Computed values

Crystal; Space group; System; Theory; Remark; Result
triclinic Mg2CdZn2Se5; No. 1; neutral Zn-on-Se antisite defect (next to 1 Cd and 3 Mg), cell size N_atoms = 30; r²SCAN; -; max. atomic spin moment ms 0.284 μ_B
ScRh3Si7; R-3c; Al substituting for Si (9-fold site), 1 in 28; HSEsol; -; DOS within ~0.4 eV of EF 0.062 states/eV per atom
Mg15Mn; P-6m2; -; r²SCAN; -; "DOS within ~0.4 eV of EF 0.374 states/eV per atom; electron spin polarization in an energy window around EF -16.09 %; max. atomic spin moment ms 4.110 μ_B"
ZrWMoN2; Cc; (010) surface, 5.2 Å film; GGA-PBEsol; -; electron work function 3.4 eV
tetragonal Ca2MgRh2; No. 127; -; HSE; -; calculated bandgap 0.0 eV
monoclinic H2CuSe2O6; No. 14; -; rMS-RPBEl; not the ground state; max. atomic spin moment ms 0.676 μ_B
trigonal Sc2HfIr2; No. 164; -; r²SCAN; -; "lattice parameter a 4.475 Å; c 5.679 Å"
monoclinic Al2GeSiO7; No. 9; -; DD-r2SCANH; -; "calculated widest band gap in the vicinity of the Fermi level 8.530 eV; calculated occupied-unoccupied gap 8.530 eV"
orthorhombic SrGaP; No. 62; (100) slab, thickness t = 10.8 Å; r²SCAN; doubtful; electron work function 3.7 eV
tetragonal Ti8Al; No. 139; (001) slab, thickness t = 5.9 Å; HSE03; -; electron work function 3.8 eV
trigonal Ge3Si2C; No. 156; (11-20) slab, thickness t = 9.3 Å; BEEF-vdW; doubtful: it includes the strain energy of another functional's geometry; surface energy per unit area 0.8 J/m2
YZrGe; -; (100)-oriented film, approximately 8 Å thick, indexed in the ordered unit cell, with Dy on the outermost Y sites; GGA-PBEsol; -; "average nearest-neighbor distance ⟨dNN⟩ 2.844 Å; thickness between the outermost atoms 6.248 Å; distance from a substituted site to the nearest host atom in the film 2.924 Å"
trigonal RbAg3Se2; No. 164; -; HSE; -; "C44 6.10 GPa; Hill-averaged Poisson ratio 0.260; longitudinal wave speed cL in a polycrystal 1.940 km/s; polycrystalline shear wave velocity 1.104 km/s; Debye temperature from elastic wave velocities 113.2 K"
A15 Ti3Pt; -; Mg replacing Pt, 1 of 8 replaced; r2SCAN+D3(BJ); -; ΔE_sub 3.8 eV
rutile-like CoC4N6; -; Se replacing N (next to 1 C), 1 of 24 replaced; r²SCAN; -; "lattice parameter a 6.831 Å; b-axis lattice constant 6.822 Å; c 7.142 Å; average distance from the impurity site to its closest neighbour 1.697 Å; ΔV/V (per-atom volumes) 3.174 %"
Mg4Pd2Ag3; P-3m1; -; r²SCAN; -; DOS within ~0.4 eV of EF 0.333 states/eV per atom
tetragonal YScRuAg; No. 99; (110) slab, thickness t = 9.3 Å; r²SCAN; -; "average nearest-neighbor distance ⟨dNN⟩ 2.751 Å; film thickness measured between the outermost atomic centers 7.461 Å; shortest interatomic distance 2.577 Å"
C14 Nb2Ni3Si; -; (10-10) slab, thickness t = 4.2 Å; r²SCAN; -; DOS within ~0.2 eV of EF 1.304 states/eV per atom
orthorhombic AgCu9; No. 47; (110) slab, thickness t = 4.2 Å; WC; -; DOS within ~0.2 eV of EF 0.279 states/eV per atom
Fe3Pt2Ni; C2/m; (100) surface, 12.8 Å film; HSE; doubtful: it includes the strain energy of another functional's geometry; surface energy per unit area 1.4 J/m2
monoclinic Ba3CuIn; No. 12; (010) slab, thickness t = 8.6 Å; GGA-PBEsol; -; electron work function 2.2 eV
trigonal Pb2CdSe3; No. 164; neutral Pb-on-Cd antisite defect, 24-atom supercell, referenced to the pure elements; r2SCAN+rVV10; doubtful: it includes the strain energy of another functional's geometry; defect formation energy 0.0 eV
tetragonal LaNi2Si2; No. 129; neutral La-site vacancy, cell size N_atoms = 30; r²SCAN; -; DOS within ~0.4 eV of EF 0.578 states/eV per atom
monoclinic ScNbO4; No. 12; (110) slab, thickness t = 7.4 Å; GGA-PBEsol; -; electron affinity 3.4 eV